low-density amorphous structure of InGaZnO4 at 5.24 grams per cubic centimetre, O atom (neighbours Ga at 1.85 Å (which has 4 O), Ga at 1.88 Å (4 O), In at 2.23 Å (5 O); 2.75 Å from the defect) at interstitial H (charge -1; as H on metal; nearest metals In at 1.7 Å, Ga at 2.7 Å, Zn at 3.0 Å, Zn at 3.3 Å and Ga at 3.5 Å)
functional: LAK ΔSCF on r²SCAN geometries
remark: not checked against measurements; a learned potential made the glass; usually not the lowest form at this charge; without the cell's charged background, about 0.2 eV higher per unit of positive charge
O 1s core-level binding energy shift relative to the O average in the defect-free film: 0.50 eV

α-cristobalite SiO2(101) slab with single (Q3) silanols at a coverage of 4.9 nm⁻², O atom (in C4H9Cl2HfO; bonded to C and Hf; accepting an H bond from O) of the adsorbed product of the step O-HfCl3* + tBuOH → O-HfCl2(OtBu)* + HCl (earlier: HfCl4 binds at O-H and loses Cl as HCl), at a coverage of 0.61/nm²
functional: r²SCAN ΔSCF on r²SCAN+rVV10 geometries
remark: not checked against measurements; the product may have lower forms
core-level O 1s binding-energy shift (relative to O bonded to H and C in gaseous tBuOH): -1.37 eV
initial-state part of the O 1s shift (relative to O bonded to H and C in gaseous tBuOH): 0.70 eV
final-state (screening) part of the O 1s shift (relative to O bonded to H and C in gaseous tBuOH): -2.07 eV